Simulation summary

Crystal & System & Functional & Remark & Energy of the electron-impact ionisation cross-section maximum [eV] \\
\hline
gaseous SiBr(NMe2) & name: bromo(dimethylamido)silicon & binary-encounter-Bethe (BEB) theory on G0W0 levels//ωB97X-D3(BJ) & not checked against measurements & 65 \\
gaseous Al(SiH3)2 & name: bis(silyl)aluminium & binary-encounter-Bethe (BEB) theory on G0W0 levels//ωB97X-D3(BJ) & not checked against measurements & 52 \\
gaseous MgF(OH) & name: fluoro(hydroxo)magnesium & binary-encounter-Bethe (BEB) theory on G0W0 levels//ωB97X-D3(BJ) & not checked against measurements & 88 \\
gaseous Ge(allyl)Me3 & name: (allyl)trimethylgermane & binary-encounter-Bethe (BEB) theory on G0W0 levels//ωB97X-D3(BJ) & not checked against measurements & 68 \\
gaseous (SiMe2O)3 & name: hexamethylcyclotrisiloxane & binary-encounter-Bethe (BEB) theory on G0W0 levels//ωB97X-D3(BJ) & not checked against measurements & 75 \\
gaseous Se(NHMe)(NEtMe) & name: (ethylmethylamido)(methylamido)selenium & binary-encounter-Bethe (BEB) theory on Hartree-Fock orbitals with an ωB97M-V threshold & not checked against measurements & 73 \\
gaseous ZnFBr & name: bromofluorozinc & binary-encounter-Bethe (BEB) theory on G0W0 levels//ωB97X-D3(BJ) & not checked against measurements & 84 \\
gaseous SbHCl & name: chlorohydridoantimony & binary-encounter-Bethe (BEB) theory on G0W0 levels//ωB97X-D3(BJ) & not checked against measurements & 58 \\
gaseous ZnI & name: zinc monoiodide & binary-encounter-Bethe (BEB) theory on G0W0 levels//ωB97X-D3(BJ) & not checked against measurements & 56 \\
gaseous BF3(PMe3) & name: trifluoro(trimethylphosphine)boron & binary-encounter-Bethe (BEB) theory on G0W0 levels//ωB97X-D3(BJ) & not checked against measurements & 88 \\
gaseous TeHMe & name: hydrido(methyl)tellurium & binary-encounter-Bethe (BEB) theory on G0W0 levels//ωB97X-D3(BJ) & not checked against measurements & 56 \\
gaseous 1,3,5-C6H3F3 & name: 1,3,5-trifluorobenzene & binary-encounter-Bethe (BEB) theory on G0W0 levels//ωB97X-D3(BJ) & not checked against measurements & 92 \\
gaseous InCl2 & name: indium dichloride & binary-encounter-Bethe (BEB) theory on G0W0 levels//ωB97X-D3(BJ) & not checked against measurements & 70 \\
gaseous SeH(OiPr) & name: hydrido(isopropoxo)selenium & binary-encounter-Bethe (BEB) theory on G0W0 levels//ωB97X-D3(BJ) & not checked against measurements & 72 \\
gaseous SeO(OH) & name: hydroxooxoselenium & binary-encounter-Bethe (BEB) theory on G0W0 levels//ωB97X-D3(BJ) & not checked against measurements & 84 \\
gaseous SnH(OMe) & name: hydrido(methoxo)tin & binary-encounter-Bethe (BEB) theory on G0W0 levels//ωB97X-D3(BJ) & not checked against measurements & 66 \\
gaseous SiCl(NMe2)2 & name: chlorobis(dimethylamido)silicon & binary-encounter-Bethe (BEB) theory on G0W0 levels//ωB97X-D3(BJ) & not checked against measurements & 70 \\
gaseous BCl2(OPh) & name: dichloro(phenoxy)borane & binary-encounter-Bethe (BEB) theory on G0W0 levels//ωB97X-D3(BJ) & not checked against measurements & 74 \\
gaseous SbMe2(NiPr2) & name: (diisopropylamido)dimethylantimony & binary-encounter-Bethe (BEB) theory on G0W0 levels//ωB97X-D3(BJ) & not checked against measurements & 69 \\
gaseous SbMe2(NEt2) & name: (diethylamido)dimethylantimony & binary-encounter-Bethe (BEB) theory on G0W0 levels//ωB97X-D3(BJ) & not checked against measurements & 68 \\
gaseous Sn(MeCp)2 & name: bis(methylcyclopentadienyl)tin & binary-encounter-Bethe (BEB) theory on Hartree-Fock orbitals with an ωB97M-V threshold & not checked against measurements & 69 \\
gaseous AlMe2(NC4H8) & name: dimethyl(pyrrolidino)aluminium & binary-encounter-Bethe (BEB) theory on G0W0 levels//ωB97X-D3(BJ) & not checked against measurements & 70 \\
gaseous SiH2(NHMe2) & name: (dimethylamine)dihydridosilicon & binary-encounter-Bethe (BEB) theory on G0W0 levels//ωB97X-D3(BJ) & not checked against measurements & 63 \\
gaseous Ga(tBu)2 & name: bis(tert-butyl)gallium & binary-encounter-Bethe (BEB) theory on G0W0 levels//ωB97X-D3(BJ) & not checked against measurements & 70 \\